Computed values

| compound | case | theory | remark | solution energy (taking up bixbyite Lu2O3 and giving off monoclinic ZrO2) [eV per Lu] | magnitude of the change on doping in the vacuum-level step [eV] |
|---|---|---|---|---|---|
| slab model of the tetragonal ZrO2 (101) surface (P42/nmc, free-standing, 6 cation layers) | hkl for a 3.6 × 3.6 × 5.2 Å cell, bare, 2 × (Zr → Lu) and 1 V_O per 45 Å² cell, dopants mid-slab | LDA on r²SCAN+rVV10 geometries | not checked against measurements; the doped film is only metastable | -0.026 | 0.01 |